Calculated properties

According to LDA, the (010) surface of BiGaO3 (Pmc21) (17.6 Å film) (remark: doubtful: it includes the strain energy of another functional's geometry) has a γ_surf of 1.2 J/m^2.
At the PET-OMat-S (machine-learned potential) level, HfZr2Zn3 (P4/mmm, #123) shows a C44 of 68.70 GPa, a Poisson's ratio (Hill) of 0.337, a longitudinal wave velocity of the polycrystalline aggregate of 4.378 km s⁻¹, an isotropic aggregate V_S of 2.174 km s⁻¹ and a Debye temperature from elastic wave velocities of 275.0 K.